Calculated properties

According to rVV10, CS$_2$ (Pbcn, No. 60) (remark: doubtful) has a mean electron effective mass of 1.24 electron masses.
According to WC, intermetallic Au$_2$CuSn$_4$ (C2/m, No. 12) (pressure: 0.5 GPa) has a density of states within about 0.2 eV of the Fermi level of 0.334 states/eV per atom.
At the GGA-PBEsol level, tantalum nickel arsenide (Ta$_2$NiAs) (P2$_1$/m, No. 11) (+2% equibiaxial strain in (100), other strain components zero) shows a density of states within about 0.2 eV of the Fermi level of 0.549 states/eV per atom, an energy relative to the unstrained cell of 17.50 meV/atom and a mean in-plane stress, positive in tension of 9.003 GPa.
At the r2SCAN+D3(BJ) level, AgS$_2$TaO$_7$ (Cmcm, No. 63) (+0.8% equibiaxial strain in (100)) shows a longest distance from O to its first shell of neighbours of 1.938 Å.